V4ZnAlC2 in P-6m2, uniaxial [1-100] strain of +2% / r2SCAN / volume 12.0 Å³/atom
KInAs in C2/m / MACE-MPA-0 (machine-learned potential) / volume 32.1 Å³/atom